DFT results

Within r2SCAN, the recoil ejection of Cl from the surface of Si(100)-(2×1), with one Cl on each dimer atom (kick 25° from the outward normal at a random open azimuth to the Cl atom, which has 1 Cl-Si bond to the surface and is outermost, 1.18 nm² cell at 0 K) is found to have a Cl–Si distance (bond to the surface, before recoil) of 2.06 Å and a q_Bader of the kicked Cl (before the kick) of -0.73 e.
The recoil ejection of Cl from the surface of H/Si0.5Ge0.5(100)-(2×1) (1 H per dimer atom) + HCl (1.6 nm⁻²) (momentum imparted along the outward normal to the topmost atom, Cl, held to the surface by 1 Cl-Si bond, 1.22 nm² surface cell at 0 K) was studied in r2SCAN, where its Cl–Si distance (bond to the surface, before recoil) equals 2.07 Å and its q_Bader of the kicked Cl (before the kick) equals -0.76 e.